Calculated properties

When CrIrAu in #129 is calculated with r2SCAN meta-GGA, the max. atomic moment is 2.98 μB, the μ<sub>0M</sub> is 0.00 T, the unsigned degree of spin polarisation at E<sub>F</sub> is 0.00 % and the magnetic energy difference ΔE = E<sub>other</sub> − E<sub>FM</sub> (lowest-energy other order) is -152 meV per magnetic atom.
When the (01-12) face of Mn<sub>9</sub>Cu<sub>2</sub>Al<sub>5</sub> in #166 is calculated with r2SCAN meta-GGA, the surface energy is 1.5 J m-2.